With r2SCAN, we obtain for a Si dangling bond (backed by two N and one O) near the interface of Si4O5N2 on Si(001) (4.1 Å into the amorphous Si4O5N2 from interface 1, total charge 0, reaction: Si• + HF → Si-F + H) (remark: one path at one site in one model; not checked against measurements) a forward activation energy of 2.05 eV, a reverse activation energy of 1.56 eV and an energy of the final state relative to the initial state of 0.49 eV.
Calculations on an unsaturated bond on a C atom bonded to three Si atoms, close to the interface of SiO2 on the polar faces of 4H-SiC, model 4 (0.8 Å into the 4H-SiC from interface 2, the C face, (000-1), of 4H-SiC against SiO2, total charge 0, reaction: C• + H2 → C-H + H) with RPBE (remark: one path at one site in one model; the same calculation in HSE06 missed its lab check) yield a forward activation energy of 0.38 eV, a reverse activation energy of 0.20 eV and an energy of the final state relative to the initial state of 0.18 eV.
Calculations on a regular In-O bond near the interface of amorphous SiO2 on amorphous InGaZnO4 (1.8 Å into the amorphous InGaZnO4 from interface 1, total charge 0, reaction: among the atoms of In-O + HF, a step that breaks In-O, In-O, Zn-O, Zn-F, Zn-O and O-H and forms In-O, In-F, Zn-O, Zn-O and O-H) with r2SCAN (remark: one path at one site in one model; a more direct path may be much lower; may include a change elsewhere in the stack; not checked against measurements) yield a forward activation energy of 1.05 eV and a reverse activation energy of 1.13 eV.
With HISS, we obtain for a twofold-coordinated N with a dangling bond (bonded to two Si) near the Si2N2O/Si(001) interface (0.9 Å into the amorphous Si2N2O from interface 1, total charge 0, reaction: N• + H2 → N-H + H) (remark: one path at one site in one model; the dangling bond's spin starts on another atom; the released atom ends up bonded, not free; an end point may not be fully relaxed; more than one step, with one saddle converged; not checked against measurements) a forward activation energy of 1.07 eV.
Calculations on non-defect O atom near the interface of a-In3GaZn2O8 with an a-HfO2 overlayer (0.1 Å into the amorphous HfO2 from interface 2, total charge +1, reaction: O-H → H on another O, sought towards the channel's middle) with HISS (remark: one path at one site in one model; an end point may not be fully relaxed; may include a change elsewhere in the stack; not checked against measurements) yield a forward activation energy of 0.24 eV, a reverse activation energy of 0.88 eV and an energy of the final state relative to the initial state of -0.64 eV.
Calculations on a Si dangling bond backed by three Si atoms near the interface of SiO2 on Si0.75Ge0.25(001) under strain to Si (0.8 Å into the Si0.75Ge0.25 from interface 2, total charge 0, reaction: Si• + H2O → Si-OH + H) with HSE06 (remark: one path at one site in one model; the bonds that change differ from those named; the released atom ends up bonded, not free; the reactants have a lower arrangement; not checked against measurements) yield a forward activation energy of 0.98 eV and an energy of the final state relative to the initial state of 0.06 eV.
With r2SCAN, we obtain for an O vacancy near the interface of amorphous ZrO2 on amorphous SiO2 (1.2 Å into the amorphous ZrO2 from interface 1, total charge +1, reaction: H in the O vacancy → the vacancy + H on a nearby anion) (remark: one path at one site in one model; an end point may not be fully relaxed; may include a change elsewhere in the stack; more than one step, with one saddle converged; the path dips below its start; not checked against measurements) a forward activation energy of 2.57 eV.
Calculations on a near-interface O vacancy in interface model 2 of SiO2 on Si(001) (1.4 Å into the Si from interface 1, total charge 0, reaction: Si-Si + H2O → Si-OH + H-Si) with RPBE (remark: one path at one site in one model; may include a change elsewhere in the stack; not checked against measurements) yield a forward activation energy of 1.22 eV, a reverse activation energy of 1.14 eV and an energy of the final state relative to the initial state of 0.08 eV.
Calculations on a Si dangling bond (backed by two O and one Ge) near the interface of SiO2 on Ge(001) (1.1 Å into the amorphous SiO2 from interface 2, total charge +1, reaction: Si-H + H on an anion → bare Si + H2) with HISS (remark: one path at one site in one model; the bonds that change differ from those named; the reactants have a lower arrangement; the same calculation in HSE06 missed its lab check) yield a forward activation energy of 0.83 eV and an energy of the final state relative to the initial state of -0.48 eV.
With r2SCAN, we obtain for V_O near the interfaces of a HfO2/SiO2 bilayer on Si(001) (0.4 Å into the amorphous SiO2 from interface 3, the second interface of SiO2 with HfO2, total charge +1, reaction: H in the O vacancy → the vacancy + H on a nearby anion) (remark: one path at one site in one model; not checked against measurements) a forward activation energy of 2.03 eV, a reverse activation energy of 0.87 eV and an energy of the final state relative to the initial state of 1.16 eV.
Calculations on O vacancy in the vicinity of the a-InGaZn4O7/a-Al2O3 interface (1.3 Å into the amorphous Al2O3 from interface 2, total charge +1, reaction: H in the O vacancy → the vacancy + H on a nearby anion) with r2SCAN (remark: one path at one site in one model; not checked against measurements) yield a forward activation energy of 1.81 eV.
With r2SCAN, we obtain for an O vacancy near the interface of amorphous Al2O3 on amorphous InGa3Zn2O8 (1.9 Å into the amorphous Al2O3 from interface 2, total charge +1, reaction: H in the O vacancy → the vacancy + H on a nearby anion) (remark: one path at one site in one model; not checked against measurements) a forward activation energy of 2.69 eV, a reverse activation energy of 0.66 eV and an energy of the final state relative to the initial state of 2.03 eV.
Calculations on non-defect O atom near the interface of a-In3GaZn2O8 with an a-Al2O3 overlayer (3.2 Å into the amorphous Al2O3 from interface 1, total charge +1, reaction: O-H → H on another O, sought towards the channel's middle) with HISS (remark: one path at one site in one model; an end point may not be fully relaxed; not checked against measurements) yield a forward activation energy of 0.51 eV, a reverse activation energy of 0.20 eV and an energy of the final state relative to the initial state of 0.31 eV.
With RPBE, we obtain for trivalent Ge center back-bonded to two Ge atoms and one O atom near the Ge(001)/GeO2 interface (0.9 Å into the Ge from interface 1, total charge 0, reaction: Ge-H → bare Ge + H in a nearby bond) (remark: one path at one site in one model; more than one step, with one saddle converged; not checked against measurements) a forward activation energy of 1.61 eV and a reverse activation energy of 0.58 eV.
With HSE06, we obtain for non-defect O atom near the interface of a-InGaZnO4 with an a-Al2O3 overlayer (1.5 Å into the amorphous InGaZnO4 from interface 1, total charge +1, reaction: O-H → H on another O, sought towards the channel's middle) (remark: one path at one site in one model; not checked against measurements) a forward activation energy of 0.64 eV, a reverse activation energy of 0.21 eV and an energy of the final state relative to the initial state of 0.43 eV.
Calculations on O vacancy in the vicinity of the a-SiO2/a-Y2O3 interface (0.7 Å into the amorphous Y2O3 from interface 1, total charge +1, reaction: H in the O vacancy → the vacancy + H on a nearby anion) with r2SCAN (remark: one path at one site in one model; not checked against measurements) yield a forward activation energy of 2.85 eV.